GGA-PBEsol run on Be3Cd2Zn2Se7 [R3m] finished: lowest optical phonon frequency at Γ (imaginary shown as negative) = 26.35 1/cm